## clean Si(001)-2×1 with one Sb atom just underneath the site, reaction Si2H6(g) → Si2H5* + H* (dissociative adsorption) at the two atoms of one dimer (bare Si and bare Si), 2.36 nm² cell
RPBE//r2SCAN+rVV10 results
remark: not checked against measurements; its electronic state is in doubt
E_ads before reaction (negative = bound): 0.17 eV

## H/Si(001)-(2×1), reaction SiHCl(g) + H* → SiH2Cl* (insertion in a surface bond) at a surface Ge atom next to Si, 2.36 nm² cell
r2SCAN+rVV10 results
remark: not checked against measurements
E_ads before reaction (negative = bound): -0.96 eV
ΔE_rxn from the separated reactants to the product: -2.68 eV

## mixed OH- and H-terminated Si(100)-(2×1), one of each on every dimer, OH all on one side of the dimer row, reaction O-H* + GaMe3 → O-GaMe2* + CH4 (first ligand exchange), 1.18 nm² cell
ωB97M-V//r2SCAN+rVV10 results
remark: not checked against measurements
E_ads before reaction (negative = bound): -0.93 eV
energy of the separated products relative to the separated reactants: -1.64 eV
energy of reaction from isolated reactants to adsorbed products, before any product desorbs: -1.53 eV

## (2×2) oxygen-covered Ru(0001) surface at 1/4 monolayer coverage in hcp sites, reaction SiMe3(NMe2) → SiMe3* + NMe2* (dissociative adsorption), 1.01 nm² cell
RPBE//r2SCAN+rVV10 results
remark: not checked against measurements
E_ads before reaction (negative = bound): 0.19 eV
ΔE_rxn from the separated reactants to the product: 0.63 eV
reaction energy at the most stable site found, from separated reactants to product: 0.04 eV

## β-Si₃N₄ (0001) surface with NH₂ and NH densities of 6.0 and 6.0 nm⁻², respectively, reaction N-H* + Si2Cl6 → N-Si(SiCl3)Cl2* + HCl (first ligand exchange; SiCl3 = trichlorosilyl), 1.50 nm² cell
HSE06-D3(BJ)//r2SCAN+rVV10 results
remark: not checked against measurements
E_ads before reaction (negative = bound): -1.04 eV

## clean α-Al₂O₃(0001), ligand transfer O* + Hacac → O-H* + acac*, which hands acac to a top Al atom (originally bonded to 3 O), 1.37 nm² cell
r2SCAN+rVV10 results
remark: not checked against measurements
E_ads before reaction (negative = bound): -2.11 eV
ΔE from the separated reactants to the product: -3.13 eV

## (101) face of low cristobalite (SiO₂) bearing 4.9 F atoms per nm², etch step (*O)2SiF2 + ClF3(g) → (*O)SiF3 + *OClF2 (ClF3 breaking the Si-O back bond; once the site has reacted with 1 HF), 1.63 nm² cell
HSE06-D3(BJ)//r2SCAN+rVV10 with a ωB97M-V cluster correction results
remark: not checked against measurements
adsorption energy E_ads before reaction (negative = exothermic): -0.27 eV

## bare wurtzite ZnO(10-10), reaction Hf(NEtMe)4 → Hf(NEtMe)3* + NEtMe* (dissociative adsorption), 1.34 nm² cell
rev-vdW-DF2//r2SCAN+rVV10 results
remark: not checked against measurements
E_ads before reaction (negative = bound): -3.29 eV
reaction energy at the most stable site found, from separated reactants to product: -3.81 eV

## clean Ga-adatom GaN(0001)-(2×2) surface, reaction CH4(g) → CH3* + H* (dissociative adsorption; CH3 goes to the Ga rest atom and H to the Ga adatom) at an adatom and the nearest rest atom (bare Ga and bare Ga), 1.05 nm² cell
rev-vdW-DF2//r2SCAN+rVV10 results
remark: not checked against measurements
E_ads before reaction (negative = bound): -0.12 eV
ΔE_rxn from the separated reactants to the product: -0.74 eV

## otherwise H-terminated Ge(110), reaction SiHCl3(g) → SiHCl2* + Cl* (dissociative adsorption) at two bonded surface atoms (bare Ge and bare Ge), 1.36 nm² cell
HSE06-D3(BJ)//r2SCAN+rVV10 with a ωB97M-V cluster correction results
remark: not checked against measurements
E_ads before reaction (negative = bound): -0.49 eV
ΔE_rxn from the separated reactants to the product: -1.75 eV

## 4H-SiC(000-1) slab with the remaining surface sites capped by H atoms, reaction H(g) + SiH2Cl* → SiH2* + HCl(g) (abstraction by a radical) at a surface C atom, a neighbouring C bears H, 0.98 nm² cell
HSE06-D3(BJ)//r2SCAN+rVV10 with a CCSD(T) cluster correction results
remark: not checked against measurements
adsorption energy E_ads of the reactant (negative = exothermic): -0.03 eV
reaction energy with reactants and products at infinite separation: 0.27 eV
E(adsorbed products before desorption) − E(separated reactants): 0.11 eV
gaseous product desorption energy: 0.16 eV

## bare amorphous HfO2, etch step *HfBr3 + HBr(g) → *HfBr3-Br + H (on 1 O) (HBr splitting its H-Br bond; once the site has reacted with 3 HBr), 1.19 nm² cell
HSE06-D3(BJ)//r2SCAN+rVV10 results
remark: not checked against measurements; one patch of a glass that a learned potential made
E_ads before reaction (negative = bound): -0.35 eV

## clean InP(001) with the (2×4) mixed-dimer reconstruction, reaction Si2H6(g) → SiH3* + SiH3* (dissociative adsorption; SiH3 goes to the P atom and SiH3 to the In atom) at the two atoms of one dimer (bare In and bare P), 2.77 nm² cell
HSE06-D3(BJ)//r2SCAN+rVV10 results
remark: not checked against measurements
E_ads before reaction (negative = bound): -0.46 eV
ΔE_rxn from the separated reactants to the product: -0.20 eV